Computed values

formula & space group & case & theory & average volume per atom [A^3/atom] \\
\hline
LuAg2In & Fm-3m & - & DFT (PBE) & 20.6 \\
gold indium chromium sulfide AuInCr₄S₈ & F-43m, no. 216 & spins alternating (001) planes & DFT (PBEsol) & 18.2 \\
zirconium aluminum carbide Zr₅Al₂C₃ & R-3m, no. 166 & +0.5% biaxial strain in the (0001) plane & DFT (PBEsol) & 16.3 \\
Mn-Fe-Co compound MnFeCo & P3m1, no. 156 & - & MEAM (force field) & 11.7 \\